Calculated properties

Compound; Space group; System; Theory; Result
Sc39N34; P-3m1; face: (1 0 15); DFT-r2SCAN; "mean surface energy of the equilibrium shape 1.90 J/m²; flatness of the equilibrium shape 1.452; elongation of the equilibrium shape 1; formation energy of a 5 nm particle -1.816 eV per atom"
ilmenite-type TiSnO3; R-3; -; DFT-HSE06; calculated least direct gap 2.39 eV
Ti4MnRu3(104); P4/mmm; -; DFT-r2SCAN; work function 4.50 eV
Rb2NaZn2H5C4O14; P21/c; -; DFT-r2SCAN; net magnetic moment 0.00 μB per atom
Cs3Sr2F7; I4/mmm; -; DFT-r2SCAN; formation energy -3.53 eV per atom
Ba24Ge7O36(CO4); I-4m2; -; r2SCANh; "density 6.05 g/cm³; energy above competing phases 14 meV/atom"
BaPtGe2; Cmcm; -; DFT-r2SCAN; volume 23.4 Å³ per atom
ZnGaAlO4(001); Imma; -; DFT-r2SCAN; ionization potential 6.58 eV